crystal	theory	remark	result
ThGe(100) on top of CaMg2Sb2(10-11)	r2SCAN+rVV10	this method failed a lab check: work of separation	work of separation 0.80 J/m²
YNi2(110) on top of ZnSe(110)	r2SCAN+rVV10	this method failed a lab check: work of separation	work of separation 2.07 J/m²
GdGaO3(110) on top of ZnPtF6(01-12)	r2SCAN+rVV10	-	work of separation 1.34 J/m²; shortest distance across 1.89 Å; interface dipole -2.88 eV
TiTc(110) on top of BaBiO3(111)	r2SCAN+rVV10	this method failed a lab check: work of separation	work of separation 3.87 J/m²
Co2Si(001) on top of Cu3Sn(100)	r2SCAN+rVV10	-	work of separation 2.98 J/m²; shortest distance across 2.38 Å; contact potential 0.01 eV
SrMg2Bi2(0001) on top of GaSb(110)	r2SCAN+rVV10	-	work of separation 0.57 J/m²; shortest distance across 2.74 Å; interface dipole -0.70 eV
Bi2O2Se(112) on top of c-BN(110)	r2SCAN+rVV10	-	work of separation 0.37 J/m²; shortest distance across 2.99 Å; interface dipole 0.02 eV
Au(111) bonded to HfN(110) (rock salt structure)	r2SCAN+rVV10	-	work of separation 3.16 J/m²; work of adhesion (at most twice the metal's surface energy) 2.45 J/m²; contact angle 0 degrees; spacing 2.32 Å
Tl2BeF4(001) on top of Sb2S3(100)	r2SCAN+rVV10	-	work of separation 0.24 J/m²; shortest distance across 2.95 Å; interface dipole -0.31 eV
Re(0001) bonded to MoO2(−101) (tugarinovite structure)	r2SCAN+rVV10	-	work of separation 2.31 J/m²; work of adhesion (at most twice the metal's surface energy) 2.31 J/m²; contact angle 106 degrees; spacing 1.10 Å
Ti3B4(001) on top of Mo3Ga(100)	r2SCAN+rVV10	-	work of separation 4.03 J/m²; shortest distance across 2.35 Å; contact potential 0.00 eV
HfO2(010) (Pbca) on top of Ca2Ge(001)	r2SCAN+rVV10	-	work of separation 1.94 J/m²; shortest distance across 2.13 Å; interface dipole 0.68 eV
P63/mmc Hf(10-10) on Fm-3m ScS(100)	r2SCAN+rVV10	-	work of separation 2.07 J/m²; shortest distance across 2.53 Å; contact potential 1.24 eV
P4/mcc TaTe4(110) on I4/m Zr5Te4(100)	r2SCAN+rVV10	-	work of separation 0.72 J/m²; shortest distance across 2.82 Å; contact potential 0.44 eV
Fd-3m La2Zr2O7(110) on I-42d AgInTe2(110)	r2SCAN+rVV10	-	work of separation 0.41 J/m²; shortest distance across 2.08 Å; interface dipole -1.11 eV
Pmmn CuTe(001) on Pmc21 AlInN2(010) [wurtzite (10-10)]	r2SCAN+rVV10	this method failed a lab check: work of separation	work of separation 0.52 J/m²